formula, symmetry, system, method, remark, result
α-cristobalite SiO2(101) surface with 4.9 single silanols/nm², -, "etch step (*O)ZrF3 + HCl(g) → *OH + ZrClF3(g) (HCl breaking the last Zr-O back bond; once the site has reacted with 2 HF; Zr in place of the reacting Si atom; the site also has a dative bond to *OH), 1.63 nm² supercell", transition-state theory on rev-vdW-DF2//r2SCAN+rVV10, r2SCAN+rVV10 missed its lab check on barriers; the products lie above the transition state, "log10 reaction rate (s⁻¹ per free site, from gas, 1 Torr, 25 °C) -2.7; log10 reaction rate (s⁻¹ per free site, from gas, 1 Torr, 250 °C) -0.7; log10 reaction rate (s⁻¹ per free site, from gas, 1 Torr, 600 °C) 0.5; log10 of the rate constant in s⁻¹ for reaction from the adsorbed state at 25 °C 3.2; log10 of the rate constant in s⁻¹ for reaction from the adsorbed state at 250 °C 7.0; log10 of the rate constant in s⁻¹ for reaction from the adsorbed state at 600 °C 9.1"
hydroxylated (001) surface of anatase TiO2 with 4.7 terminal OH groups per nm², -, "surface O atom (bonded to Ti, and to Ti of the adsorbate; 0.1 Å above the adsorbate-free surface's top heavy atom; one of 2 alike) beside the adsorbed product of the step (O)2Ti(NMe2)2* + H2O → (O)2Ti(NMe2)(OH)* + HNMe2 (earlier: Ti(NMe2)4 binds at O-H and loses NMe2 as HNMe2, then the grafted group loses NMe2 as HNMe2 to another O-H), coverage 0.78 × 10¹⁴ cm⁻²", r2SCAN on r2SCAN+rVV10 geometries, "the real surface's full reconstruction is left out; one NMe2 had taken a further hydrogen beforehand, which the equation doesn't show; the product may have lower forms", net Bader charge of the oxygen atom in the ground state -1.10 e; Bader charge of O with the core hole (hole charge included) -0.69 e; highest minus lowest initial-state O 1s core-level shift (CLS) among like atoms 0.20 eV
amorphous SrTiO3, -, "reaction Ti-O + HF → Ti-F + H-O of one molecule with one Ti-O bond, at one 1.8 Å bond picked as typical, with the attacked Ti bonded to 4 O, and the leaving O to 1 Ti and 4 Sr at angles of 83°, 86°, 106° and 120° to the bond", r2SCAN+rVV10, this method missed its lab check on reaction energies; a learned potential made the glass; other bonds change too; the search is unsure in glasses with a metal; the molecule falls apart with no barrier; the attacked bond doesn't fully break, Gibbs free energy of reaction at 25 °C with each gas at 1 bar -0.29 eV; Gibbs free energy of reaction at 400 °C with each gas at 1 bar 0.30 eV; Gibbs free energy of reaction at 900 °C with each gas at 1 bar 1.05 eV
amorphous In2O3 (a-In2O3), -, "O atom (bonded to 4 In; 2.75 Å from the defect) at an O vacancy holding one H (charge +1; as H on metal; the missing O was bonded to 3 In; nearest metals In at 2.1 Å, In at 2.2 Å, In at 2.3 Å, In at 3.1 Å and In at 3.2 Å)", r2SCAN meta-GGA, such values missed their lab check; a learned potential made the glass, ¹⁷O C_Q -2.29 MHz; quadrupole asymmetry parameter η 0.50
pristine aluminum (111) substrate, -, "Cl atom (in Cl4W; bonded to W; one of 2 alike) of the adsorbed product of the step WCl5 → WCl4* + Cl*, coverage 0.91 × 10¹⁴ cm⁻²", RPBE ΔSCF on r2SCAN+rVV10 geometries, not checked against measurements; the product may have lower forms, "BE(Cl 2p3/2) + Φ(adsorbate-free surface) − BE(Cl 2p3/2, Cl bonded to H in HCl gas) -5.18 eV"
reaction Cu(hfac)(cod)* → Cu(hfac)* + cod* on Al-terminated θ-CuAl2(001) precovered with 1.6 hfac per nm², -, "1.83 nm² cell, cod: 1,5-cyclooctadiene, hfac: hexafluoroacetylacetonate", harmonic transition-state theory on optB88-vdW//rev-vdW-DF2, "the same calculation in rev-vdW-DF2 missed its lab check on clean surfaces' barriers; the barrier may be far too high, as the path may not begin at the reactant's lowest pose; the surface itself rearranges; the layer rearranges into a higher form than its reference, and a lower one may exist; may be too fast, as any rise to the separated fragments isn't counted; further bonds break past the saddle", "log₁₀ of the reaction probability per gas-surface collision at 300 °C, without blocking by the layer 0.0"
single Rh atom adsorbed on monolayer 1T-ZrS2, -, -, r2SCAN+rVV10, -, "d_min(adatom–S) at the lowest-energy adsorption site 2.31 Å; perpendicular height over the clean surface's highest atom, in the most favorable site 0.60 Å; Bader charge at the preferred adsorption site 0.09 e; abs(ms) of the adatom from Hirshfeld partitioning, lowest-energy adsorption site 0.69 μ_B"
"acetylacetone (enol) adsorbed on GaAs(100)-(2×2), ending in As-S pairs", -, "molecular adsorption, coverage 0.78 nm⁻²", ωB97M-V//r2SCAN+rVV10, not checked against measurements, Ead (negative values indicate attraction to the surface) -0.94 eV
the gas-phase dissociative ionization e⁻ + Si(NMe2)(OMe)2 → Si(OMe)2 + NMe2⁺ (rearranged) + 2 e⁻, -, -, PBE0-D3(BJ)//ωB97X-D3(BJ), not checked against measurements, thermodynamic threshold energy at 0 K 7.86 eV
RhCp adsorbed on Rh(100), -, -, rev-vdW-DF2, -, shortest rhodium-rhodium bond from adsorbate to surface 2.58 Å; max. Rh-C bond length (adsorbate) 2.23 Å; longest intra-adsorbate C-C bond length 1.44 Å
Ni3Si, Pm-3m, "P migration by the interstitial mechanism, on the way P takes a site of Ni and pushes that atom out, under 1 bar each of PH3 and H2, as if the solution stayed dilute and no compound formed", r2SCAN + harmonic transition-state theory, "not checked against measurements; the small cell strains the interstitial, raising its energy; the small cell strains the saddle, raising its energy; one saddle of the network is mostly a move of host atoms, with an assumed prefactor; one hop wasn't confirmed by a DFT saddle, so a barrier may be higher", log₁₀[Φ/(atoms m⁻¹ s⁻¹)] at 100 °C -23.6; log₁₀[Φ/(atoms m⁻¹ s⁻¹)] at 400 °C -2.8; log₁₀[Φ/(atoms m⁻¹ s⁻¹)] at 800 °C 6.9
In-Ga-O in the amorphous phase (In:Ga at. ratio 1:2), -, "O atom (neighbours Ga at 1.85 Å (which has 4 O), In at 2.10 Å (5 O), In at 2.16 Å (5 O)), sample 5, generated by quenching, no defect introduced", HSE06 ΔSCF on r2SCAN geometries, not checked against measurements; a learned potential made the glass, O 1s core-level binding energy shift relative to the O average in the defect-free film 0.26 eV
ordered Hf0.5Zr0.5O2, #7, "N–N defect pair (NO–NO), polar orthorhombic phase, Hf and Zr in alternate (001) planes, charge +3, spin 1/2, on the O site with 2 Hf and 1 Zr at a mean 2.11 Å and the O site with 2 Hf and 2 Zr at a mean 2.19 Å, about C1 symmetry, nucleus: O with 1 Hf at 2.01 Å and 2 Zr at 2.05 to 2.13 Å, 2.89 Å from the atom with the most spin", DD-PBE0 on HSE06 geometries, "the sign means little, as η is near 1", CQ(¹⁷O) 0.99 MHz
bare Pd(111), -, "O atom (bonded to Mo, and to Pd of the surface) of intact adsorbed MoO2Cl2, coverage 0.95 per nm²", r2SCAN ΔSCF on r2SCAN+rVV10 geometries, "not checked against measurements; at best metastable, as a reacted form is lower", "BE(O 1s) + Φ(adsorbate-free surface) − BE(O 1s, O bonded to Mo in MoO2Cl2 gas) -3.31 eV; O 1s BE shift, initial-state part (adsorbate-free surface WF added, reference: O bonded to Mo in gas-phase MoO2Cl2) -0.21 eV; O 1s BE shift due to final-state effects, referenced to O bound to Mo in MoO2Cl2 vapor (WF of the adsorbate-free surface added to the BE) -3.10 eV"
"hydroxylated wurtzite ZnO(10-10) with 3.0 on-top OH, 3.0 μ-OH and 3.0 H2O per square nanometre", -, "C atom (in C4H10AlO; bonded to 3 H and Al) of the adsorbed product of the step O-H* + AlMe2(OiPr) → O-AlMe(OiPr)* + CH4, coverage 0.75 × 10¹⁴ cm⁻²", r2SCAN on r2SCAN+rVV10 geometries, the product may have lower forms, net Bader charge of the carbon atom in the ground state -0.70 e; Bader charge of C with the core hole (hole charge included) -1.34 e; increase in the adsorbate's Bader electron population with the core hole (an overestimate of the charge transfer) 0.10
cubic Sc2O3, -, "H–Zr defect pair (H_i–Zr_Sc), charge 0, on the Sc site with 6 O at 2.08 to 2.16 Å, atom: Zr with 1 H at 2.03 Å and 6 O at 2.07 to 2.22 Å, part of the defect", HSE06 ΔSCF on r2SCAN geometries, "such values missed their lab check, which had only other elements", Zr 3d BE shift referenced to the zirconium-on-scandium defect with charge +1 -0.48 eV
"amorphous mixed oxide of indium, gallium and zinc in the atomic proportions 1:3:2", -, "O atom (bonded to 2 In and 1 Ga; 2.37 Å from the defect) at interstitial H (charge +1; as a hydroxyl; nearest metals Ga at 2.4 Å, In at 2.6 Å, Ga at 2.7 Å, Zn at 2.9 Å and Ga at 3.2 Å)", HSE06 on r2SCAN geometries, such values missed their lab check; a learned potential made the glass, ¹⁷O C_Q 3.86 MHz
"hydroxylated α-Al2O3(0001), with 15.3 bridging OH per nm²", -, "reaction O-H* + Mn(EtCp)2 → O-Mn(EtCp)* + EtCpH (first ligand exchange), 1.37 nm² cell", r2SCAN+rVV10, the gas's spin state is unsure, "zero-point vibrational contribution to ΔE_ads in the pre-reaction state 0.00 eV; change in the reaction energy on including ZPE, for separated reactants going to separated products -0.01 eV"
pristine (111) facet of Ir, -, "ordered monolayer of the carboxylic acid C7HF5O2 (R-COOH → RCOO* + ½ H2, R = pentafluorophenyl)", rev-vdW-DF2, "not checked against measurements; a thicker slab probably binds a little more strongly; a small difference, which magnifies errors", differential reaction energy per molecule from 2.62 to 3.14 molecules/nm² (negative = favorable) -1.8 eV; differential reaction energy per molecule from 3.14 to 3.93 molecules/nm² (negative = favorable) -1.7 eV
"amorphous mixed oxide of indium, gallium and zinc in the atomic proportions 1:4:1", -, "O atom (bonded to 1 In and 2 Ga; 2.75 Å from the defect) at an O vacancy holding two H (charge 0; as two H on metals; the missing O was bonded to 3 Ga and 1 Zn; nearest metals Ga at 1.7 Å, Ga at 2.0 Å, Ga at 2.4 Å, Zn at 2.7 Å and Ga at 3.5 Å)", r2SCAN meta-GGA, such values missed their lab check; a learned potential made the glass, ¹⁷O C_Q 3.76 MHz; quadrupole asymmetry parameter η 0.78
monoclinic ZrO2, P21/c, "Al on Zr's site next to Cl on O's site, charge 0, on the O site with 3 Zr at 2.05 to 2.16 Å", r2SCAN meta-GGA, such values missed their lab check, O 1s binding-energy shift from the defect-free crystal in the initial-state approximation (average of 2 atoms 2.1 Å from the defect center) -0.23 eV; initial-state O 1s core-level binding energy shift relative to the pristine crystal for an atom 2.3 Å from the defect center -0.33 eV; initial-state O 1s core-level binding energy shift relative to the pristine crystal for an atom 2.4 Å from the defect center -0.26 eV; initial-state O 1s core-level binding energy shift relative to the pristine crystal for an atom 2.7 Å from the defect center -0.58 eV; initial-state O 1s core-level binding energy shift relative to the pristine crystal for an atom 3.0 Å from the defect center 0.06 eV; initial-state O 1s core-level binding energy shift relative to the pristine crystal for an atom 3.3 Å from the defect center 0.09 eV
pristine Ru(0001) slab, -, "band of the symmetric C-H stretch of CH3 bonded to N (mixed with the symmetric C-H stretch of CH2 bonded to N and Ru; one mode per cell) at the reacting site after the step NMe2* → MeN=CH2* + H* (earlier: NMe2 is adsorbed alone), 1.0 nm² supercell", rev-vdW-DF2, such values missed their lab check in r2SCAN+rVV10; the product may have lower forms, harmonic normal-mode frequency 2859 cm-1
W, #223, Zr in solid solution, optB86b-vdW on r2SCAN geometries, the same calculation in r2SCAN missed its lab check on differences between solutes, "equilibrium activation energy for diffusion by the vacancy mechanism, relative to its most stable site 6.49 eV"
clean GaN(11-20), -, "neutral B atom on Ga's site, 1.14 nm² cell", RPBE//r2SCAN+rVV10, r2SCAN+rVV10 missed its lab check, "ΔE_seg, 5th atomic layer → surface layer (< 0 if favourable) -1.84 eV; segregation energy from the fifth to the second atomic layer (negative if favorable) -0.36 eV; relative energy of the impurity in the third vs. the fifth atomic layer (negative if the third is more stable) -0.01 eV; layer-5-to-layer-4 segregation energy, negative if favored -0.07 eV"
cubic diamond (C), -, "substitutional Au atom (AuC), charge +2, spin 1/2, about C3v symmetry, nucleus: C with 4 C at 1.53 to 1.57 Å, 2.56 Å from the atom with the most spin, mean of 6 alike", PBEsol on HSE06 geometries, -, "carbon-13 contact hyperfine coupling 3.96 MHz; dipolar part of the ¹³C hyperfine interaction, (A∥ − A_iso)/2 1.15 MHz; ∫(ρ↑ − ρ↓) dV over the atom's Voronoi cell 0.008 electrons"
N on Si's site near the interface of Si2N2O on Si(001), -, 3.9 Å into the Si from interface 1, HSE06 hybrid DFT, one site in one model; this method missed its lab check, "Et − Ev (0/-1), Si 0.78 eV"
bare Ni(111), -, "Cl atom (in ClMoO2; bonded to Mo) of reacted MoO2Cl2 (split into ClMoO2 (on Ni) and Cl (on Ni)), coverage 1.20 per nm²", PBEsol ΔSCF on r2SCAN+rVV10 geometries, "its lab check passed, but had no case like this; other products may be lower", "Cl 2p3/2 BE (vs. EF, one-point calibration to experiment) 198.46 eV"
ordered Ga0.5Al0.5Sb, #115, "Ta-for-Ga substitution (TaGa), alloy with an ordered atomic arrangement", r2SCAN+rVV10 with HSE06 band edges, such peaks were too low in GaN, emission peak energy for radiative electron capture in charge state +1 0.73 eV
"V_O defect in amorphous In-Zn oxide, In/Zn = 1/1", -, -, HSE06 + transition-state theory with r2SCAN prefactors, a learned potential made the glass; not checked against measurements, "standard deviation across samples of the Arrhenius activation energy of defect diffusion, charge state +2, 100 to 400 °C 0.14 eV"
fluorinated m-HfO2(001) (7.6 bridging F nm⁻²), -, "recoil ejection of Hf from the surface, kick 25° from the outward normal at a random open azimuth to the Hf atom, which has 4 Hf-O and 2 Hf-F bonds to the surface and lies 1.13 Å below the highest atom, 1.06 nm² cell at 0 K", r2SCAN molecular dynamics, not checked against measurements, estimated outward kinetic energy of the ejected HfFO2 after a recoil of 39.57 eV 9.57 eV
wurtzite AlN, -, "Mg–C defect pair (MgAl–CN), charge +1, spin 1/2, about C1 symmetry, nucleus: Mg with 3 N at 1.99 to 2.05 Å and 1 C at 2.37 Å, part of the defect, 2.37 Å from the atom with the most spin", PBEsol on HSE06 geometries, this charge is never the stable one, magnesium-25 quadrupole coupling constant eQV_zz/h 14.9 MHz; ∫(ρ↑ − ρ↓) dV over the atom's Voronoi cell 0.041 electrons
Be-Si co-doped wurtzite GaN with 4.17% Be and 4.17% Si on the cation sites, -, "no applied stress, one SQS realization with cell contents Ga44Be2Si2N48", HSE06 hybrid DFT, the same calculation in r2SCAN+rVV10 missed its lab check, high-frequency dielectric constant perpendicular to the c axis 5.02; ε∞ (E ∥ c) 5.16